compound & symmetry & theory & remark & energy relative to the composition-weighted average of La5LiS8 and Y5LiS8 in their I-4 forms [meV/atom] \\
\hline
tetragonal La4LiS8Y & I-4 & MACE-MPA-0 (machine-learned potential) & doubtful: the cell and its end members may not have kept one structure & 0.817 \\